First-principles data

compound & symmetry & system & functional & remark & result \\
\hline
tetragonal CaYS2 & P4/mmm & - & MVS & - & DOS near E_F (about ±0.2 eV) 0.271 states/eV per atom; ⟨v_F⟩ 8.309 10⁵ m/s \\
tetragonal CuGeP2 & I-42d & (110) slab, thickness t = 3.7 Å & r2SCAN meta-GGA & - & DOS near E_F (about ±0.2 eV) 0.615 states/eV per atom \\
Ge2Te3 & R-3m & (11-20) surface, 8.1 Å film & DFT-LDA & - & DOS near E_F (about ±0.2 eV) 0.308 states/eV per atom \\
Mo3Pd2N & P4132 & (001) surface, 6.8 Å film & HSE03 & - & DOS near E_F (about ±0.2 eV) 0.570 states/eV per atom \\
Pd6Cu2Ge & C2/m & - & r²SCAN+SOC & - & DOS near E_F (about ±0.2 eV) 0.424 states/eV per atom \\
monoclinic InGaBi2 & C2/m & (110) slab, thickness t = 4.3 Å & HSE12s & - & DOS near E_F (about ±0.2 eV) 0.227 states/eV per atom \\
monoclinic Ir3Se2Te4 & C2/m & (100) slab, thickness t = 9.7 Å & HSE06 hybrid DFT & - & DOS near E_F (about ±0.2 eV) 0.384 states/eV per atom \\
orthorhombic BaCu2Al & Pmmn & - & HSE12 & - & DOS near E_F (about ±0.2 eV) 0.388 states/eV per atom \\
rhombohedral Nb6Ru7 & R-3m & (10-11) slab, thickness t = 4.4 Å & DFT (PBEsol) & - & DOS near E_F (about ±0.2 eV) 1.070 states/eV per atom \\
tetragonal WAgCu & I4mm & (100) slab, thickness t = 10.9 Å & HSE12 & - & DOS near E_F (about ±0.2 eV) 0.393 states/eV per atom \\
trigonal Sn2GeSi & P-3m1 & (10-10) slab, 11.0 Å thick hydrogen-passivated film & r2SCAN meta-GGA & - & DOS near E_F (about ±0.2 eV) 0.039 states/eV per atom; E_surf with the bulk solid and H2 molecules as reference states 0.074 J m-2 \\
LaY3In2 & - & (110) film, about 9 Å thick ({10-10} on the underlying hexagonal axes) & r2SCAN meta-GGA & - & DOS near E_F (about ±0.2 eV) 0.764 states/eV per atom \\
orthorhombic YNiGa & Pnma & (010) slab, thickness t = 4.2 Å & rev-vdW-DF2 & - & DOS near E_F (about ±0.2 eV) 0.877 states/eV per atom \\
tetragonal LaPtGa3 & I4mm & - & DFT (PBEsol) & - & DOS near E_F (about ±0.2 eV) 0.461 states/eV per atom; G_H 39.43 GPa; E_VRH 104.5 GPa; elastic constant C11 144.0 GPa; elastic constant C12 63.79 GPa; elastic constant C13 83.45 GPa \\
orthorhombic YGa4 & Imma & (100) slab, thickness t = 6.6 Å & r²SCAN+SOC & doubtful & DOS near E_F (about ±0.2 eV) 0.312 states/eV per atom \\
ZrMo4 & I4/m & (100) surface, 3.6 Å film & DFT (PBEsol) & - & DOS near E_F (about ±0.2 eV) 1.211 states/eV per atom \\